DFT (r2SCAN) predicts that CaRh₆Se₈ (R3̄) has an interband ε2 (0.5 eV) of 23, an interband ε2 (0.75 eV) of 28, an interband ε2 (1 eV) of 18, an interband ε2 (1.25 eV) of 23, an interband ε2 (1.5 eV) of 19 and an interband ε2 (2 eV) of 17.
DFT (r2SCAN) gives Sc6Ge2SbS3 (C2/m) an interband ε2 (3 eV) of 9.8 and an interband ε2 (5 eV) of 7.4.
DFT (r2SCAN) predicts that Ti₆IrCu (I4/mmm) has an interband ε2 (0.5 eV) of 89, an interband ε2 (0.75 eV) of 65, an interband ε2 (1 eV) of 50, an interband ε2 (1.25 eV) of 41, an interband ε2 (1.5 eV) of 32 and an interband ε2 (2 eV) of 23.
DFT (r2SCAN) predicts that LaNi₂Au₃ (P6/mmm) has an interband ε2 (3 eV) of 11 and an interband ε2 (5 eV) of 5.1.
DFT (r2SCAN) predicts that Zr₂Zn₁₆Ga (R3m) has an interband ε2 (3 eV) of 33 and an interband ε2 (5 eV) of 6.6.
DFT (r2SCAN) gives Pd2Cu2Al3 (R-3m) an interband ε2 (0.5 eV) of 29, an interband ε2 (0.75 eV) of 11, an interband ε2 (1 eV) of 5.7, an interband ε2 (1.25 eV) of 4.1, an interband ε2 (1.5 eV) of 3.1 and an interband ε2 (2 eV) of 2.4.
DFT (r2SCAN) predicts that Mg2Pt9Zn (P4/mmm) has an interband ε2 (3 eV) of 12 and an interband ε2 (5 eV) of 4.8.
DFT (r2SCAN) gives Pt₈Ga₂Sn (C2/m) an interband ε2 (3 eV) of 12 and an interband ε2 (5 eV) of 7.4.
DFT (r2SCAN) gives CaSc₂MgZn₄ (R3̄m) an interband ε2 (0.5 eV) of 64, an interband ε2 (0.75 eV) of 36, an interband ε2 (1 eV) of 21, an interband ε2 (1.25 eV) of 15, an interband ε2 (1.5 eV) of 14 and an interband ε2 (2 eV) of 15.
DFT (r2SCAN) gives HfNiCuZn (F4̄3m) an interband ε2 (0.5 eV) of 73, an interband ε2 (0.75 eV) of 65, an interband ε2 (1 eV) of 34, an interband ε2 (1.25 eV) of 19, an interband ε2 (1.5 eV) of 13 and an interband ε2 (2 eV) of 15.
DFT (r2SCAN) predicts that La₃RuC₄ (C2/m) has an interband ε2 (0.5 eV) of 45, an interband ε2 (0.75 eV) of 35, an interband ε2 (1 eV) of 36, an interband ε2 (1.25 eV) of 29, an interband ε2 (1.5 eV) of 18 and an interband ε2 (2 eV) of 14.
DFT (r2SCAN) gives Ir2PdZn4 (I4/mmm) an interband ε2 (3 eV) of 12 and an interband ε2 (5 eV) of 5.5.